Calculated properties

formula & space group & system & theory & result \\
\hline
PbHgF6 & R-3 & - & r²SCAN+rVV10 & theoretical least direct gap 1.87 eV \\
RhAuSnBi3 & Cm & - & DFT-r2SCAN & shear modulus 19 GPa; Young's modulus 50 GPa \\
Be11SiB2C4 & P3m1 & - & r²SCAN+rVV10 & density 2.47 g/cm³; energy above competing phases 49 meV/atom; cohesive energy 5.23 eV/atom \\
Fe(OH)3 & R3c & - & DFT-r2SCAN & theoretical least direct gap 2.00 eV \\
Li2Fe3RuO8 & P4_332 & - & r²SCAN+U & energy of formation -1.7 eV/atom \\
TlP6Br & Pc & - & DFT (LDA) & theoretical least direct gap 0.62 eV \\
Cu2MgAl2Te5 & Cm & - & DFT-r2SCAN & volume 29 Å³/atom \\
Co4BP & P-6 & - & DFT-r2SCAN & largest atomic moment 1.35 μB; magnetisation 0.83 T; size of the spin polarisation at Fermi level 11 %; lead of parallel spins over the best other order 64 meV per magnetic atom \\
Ni2CuGa & I4/mmm & no spin & DFT-r2SCAN & density 9.20 g/cm³; cohesive energy 4.27 eV/atom; states at Fermi level 0.30 per eV per atom \\
Na2AlBO4 & Pc & - & DFT-HSE06 & theoretical least direct gap 6.30 eV \\
WFe4Al3 & Im-3m & compare: mixture & PBE against the same mixture & energy in PBE above the mixture of its competing phases -77 meV per atom \\
CsPdPS4 & I4/mcm & - & r²SCAN+rVV10 & volume 32 Å³/atom \\